compound, symmetry, functional, remark, formation energy [eV/atom]
Cu2HgGeSTe2Se, "Cm, #8", DFT-r2SCAN, -, -0.22
MnIrO3, "R-3, #148", mBEEF, not the ground state; doubtful: it includes the strain energy of another functional's geometry, -1.19
Cu2GeSSe2, "Cmc2_1, #36", DFT-r2SCAN, -, -0.32
TaIr, "Cmcm, #63", r2SCAN+rVV10, -, -0.63